crystal	case	theory	shortest F-Cu contact [Å]	Bader charge on the fluorine solute [e]	increase in normal expansion over the pure, solute-free grain boundary [Å]
F at the Σ17 (410) symmetric tilt grain boundary about [001] in fcc Cu	solute in place of Cu, solute density per area 1.26 nm⁻²	r2SCAN meta-GGA	2.05	-0.77	-0.03